First-principles data

* ScAlO3 in C2/m, (001) surface, 12.8 Å film: MACE-MPA-0+D3(BJ) (machine-learned potential) surface energy per unit area 1.34 J/m2
* CoNi₃(100) surface in I4/mmm, No. 139, 5.2 Å thick: PET-OMat-S (machine-learned potential) surface energy per unit area 2.50 J/m2
* PdAu(112̄0) surface in R3̄m, No. 166, 7.2 Å thick: DFT-PBE surface energy per unit area 1.24 J/m2
* V₂CSi(112̄0) surface in R3̄m, No. 166, 5.7 Å thick: PET-OMAD-S (machine-learned potential) surface energy per unit area 2.74 J/m2
* hcp Hf(112̄0) surface in P6₃/mmc, No. 194, 4.8 Å thick: PET-OMat-S (machine-learned potential) surface energy per unit area 1.73 J/m2
* AlGa₅As₆(010) surface in Cm, No. 8, 12.2 Å thick: DFT-PBE surface energy per unit area 0.56 J/m2
* ZrTa₄C₅(010) surface in Immm, No. 71, 9.0 Å thick: MACE-MPA-0 (machine-learned potential) surface energy per unit area 1.95 J/m2
* PbSnSe₂(112̄0) surface in R3̄m, No. 166, 8.7 Å thick: DFT-r2SCAN surface energy per unit area 0.22 J/m2
* KVSe₂(001) surface in C2/c, No. 15, 5.2 Å thick: SevenNet-l3i5 (machine-learned potential) surface energy per unit area 0.43 J/m2
* W(111) surface in Im3̄m, No. 229, 10.1 Å thick: MEAM (force field) surface energy per unit area 4.01 J/m2; vs measured: W (Im-3m): mean surface energy 2.9 J/m² (crystal-vapour)
* Sn2Ge2SeTe3 in Cm, (010) surface, 8.6 Å film: PET-OMat-S (machine-learned potential) surface energy per unit area 0.18 J/m2
* CaMn₂PAs(112̄0) surface in P3m1, No. 156, 7.5 Å thick: MACE-MPA-0 (machine-learned potential) surface energy per unit area 1.00 J/m2
* SnSe₂(110) surface in I4̄2d, No. 122, 10.2 Å thick: r2SCAN+rVV10 (remark: doubtful: it includes the strain energy of another functional's geometry) surface energy per unit area 0.64 J/m2
* β-SbO2 in C2/c, (001) surface, 3.9 Å film: r2SCAN+rVV10 surface energy per unit area 1.21 J/m2
* CoTe(101̄0) surface in P6₃/mmc, No. 194, 10.0 Å thick: PET-OMat-S (machine-learned potential) surface energy per unit area 0.52 J/m2
* PtPdSi₂(010) surface in P2₁/m, No. 11, 7.1 Å thick: PET-OMat-S (machine-learned potential) surface energy per unit area 1.31 J/m2